low quartz (SiO$_2$), point defect V$_\text{Si}$, net spin 0 μB at charge 0 and 1 μB at charge -1, in a metastable form at charge -1 | DD-r2SCAN (remark: a lower electronic state was found; one charge is never the lowest (negative U); one vibration describes it poorly; such values missed their lab check) | electron–phonon coupling strength (Huang–Rhys factor) in charge state 0, from the geometry of charge state -1 57 | effective phonon energy at charge 0, 0/-1 configuration coordinate 75 meV | effective phonon energy at charge -1, 0/-1 configuration coordinate 20 meV